Computed values

compound & space group & method & bulk modulus [GPa] \\
\hline
LiTaIrGa & F-43m & PBEsol & 195 \\
K3NaN4F2 & Cm & PET-MAD-S 1.6 (machine-learned potential) & 28 \\
SrLa2HfO6 & R3 & MACE-MPA-0 (machine-learned potential) & 107 \\
Rb6Au2IBr3 & C2 & PBEsol & 12 \\
Rb3Na2I5 & Immm & PBEsol & 13 \\
MgHgGe2P4 & I-4 & PET-MAD-S 1.6+D3(BJ) (machine-learned potential) & 72 \\
Na2Zn2GeSn & P-6m2 & r2SCAN & 30 \\
PtAg5 & Cmmm & PET-OMat-S (machine-learned potential) & 104 \\